r2SCAN ΔSCF on r2SCAN+rVV10 geometries predicts that an O atom (bonded to H and O, and to Hf of the surface; donating an H bond to F, donating an H bond to O; one of 2 alike) of intact adsorbed H2O2 on F-terminated monoclinic HfO2(001) (7.6 bridging F/nm²) (adsorbed at a surface density of 0.95 × 10¹⁴ per cm²) (remark: its lab check passed, but had no case like this; one of several forms of this termination; the surface is metastable, as it has a lower form) has an initial-state part of the O 1s shift (relative to the substrate's own line) of 2.51 eV.
r2SCAN ΔSCF on r2SCAN+rVV10 geometries gives an O atom (in C4H10AlO3; bonded to 2 O) of the adsorbed product of the step O-AlEt2* + O3 → O-AlEt(OOOEt)* (earlier: AlEt3 monomer binds at O-H and loses Et as C2H6) on (101)-oriented α-cristobalite SiO2 with a single-silanol surface concentration of 4.9 × 10¹⁴ cm⁻² (adsorbed at a surface density of 0.61 × 10¹⁴ per cm²) (remark: not checked against measurements; the product may have lower forms) an initial-state part of the O 1s shift (relative to O bonded to 2 O in gaseous O3) of -5.18 eV.